At the HSE06 level, InPd₂Gd in #225 ((001) biaxial strain, ε = +1%) shows a computed electronic band gap of 0.00 eV.
At the r2SCAN level, TlNaSe₂S in #8 shows a computed electronic band gap of 1.00 eV.
Experiment gives V2O5 (Pmmn) a band gap of 2.3 eV. According to PBE0, beta-V₂O₅ has a computed electronic band gap of 3.64 eV.
At the r2SCAN level, CuPt in #221 shows a computed electronic band gap of 0.00 eV.
According to HISS, Ru2CuAl3 in P4/mmm has a computed electronic band gap of 0.00 eV.
At the HSE06 level, La3Sb2Te in P-3m1 shows a computed electronic band gap of 0.00 eV.
According to HISS, Hg₃BeS₄ in #121 ((001) biaxial strain, ε = -1%) has a computed electronic band gap of 1.86 eV.
According to DD-RSH-CAM, Zn₂CdMgO₄ in #25 has a computed electronic band gap of 3.64 eV.